Computed values

Compound	Space group	System	Functional	Remark	Effective mass of electrons [m_0]
Sc2BiAlO6	R32	-	PBE	-	0.92
Sc4Y3N7	C2/m	C2/m-ordered, unlike-pair fraction 48%	LAK	doubtful	0.26